First-principles data

## manganese rhodium bismuth antimonide (Mn₄Rh₄BiSb₃) (P-43m)
AM05 results
remark: doubtful: it includes the strain energy of another functional's geometry
mixing energy relative to MnRhSb and MnRhBi in the F-43m structure: 2.151 meV per atom